{"compound": "Ni₂SnY₂", "space_group": "Immm, No. 71", "method": "r2SCAN", "atomic volume [Å3/atom]": 19.8}
{"compound": "MoN₅Ra₅", "space_group": "C2/m, No. 12", "method": "r2SCAN+rVV10", "atomic volume [Å3/atom]": 27.7}
{"compound": "As₂CuSb", "space_group": "Pmn2₁, No. 31", "method": "r2SCAN", "atomic volume [Å3/atom]": 24.1}
{"compound": "Tl2PdSe2", "space_group": "Pbam", "method": "r2SCAN", "atomic volume [Å3/atom]": 26.2}
{"compound": "Nb₂Sn", "space_group": "I4/mmm, No. 139", "method": "r2SCAN", "atomic volume [Å3/atom]": 19.1}
{"compound": "MgZnS2", "space_group": "P-4m2", "method": "r2SCAN", "atomic volume [Å3/atom]": 21.1}
{"compound": "C₃OZr₄", "space_group": "C2/m, No. 12", "method": "r2SCAN", "atomic volume [Å3/atom]": 12.8}
{"compound": "CaNNiSi", "space_group": "P4/nmm, No. 129", "method": "r2SCAN", "atomic volume [Å3/atom]": 13.9}